- α-cristobalite SiO₂(101) with a single-silanol density of 4.9 nm⁻², band of the antisymmetric deformation of CH3 bonded to Si (4 modes per cell) at the reacting site after the step O-H* + SiMe3(OEt) → O-SiMe2(OEt)* + CH4, in-plane cell area of 1.6 nm²: r²SCAN+rVV10 (remark: not checked against measurements; the product may have lower forms) IR band intensity per simulation cell (electric field along the surface normal) 6.2 km/mol